{"formula": "PtCl₂(CO)₂–purge–Si₂Cl₆–purge–H₂–purge sequence for thermal ALD of PtSi on the Si-terminated PtSi(011) substrate (lattice constants b < a < c)", "case": "doses: 10 Pa for 2 s then 100 Pa for 10 s then 100 Pa for 10 s, with 5 s purges", "xc": "a mean-field microkinetic model on optB88-vdW//rev-vdW-DF2 (worse than guessing on published processes)", "remark": "this model missed its lab check; growth from the precursor alone may be false; the model has no sink for the precursor's carbon, so any that stays limits growth; some by-products' volatility is assumed; saturation is unsure, as dense layers rebuild the surface; self-limited growth, off the film's composition", "net growth per cycle of platinum at a deposition temperature of 300 °C [atoms/nm²]": 0.81, "net growth per cycle of silicon at a deposition temperature of 300 °C [atoms/nm²]": 0.41, "net growth per cycle of platinum at a deposition temperature of 400 °C [atoms/nm²]": 2.5, "net growth per cycle of silicon at a deposition temperature of 400 °C [atoms/nm²]": 1.3}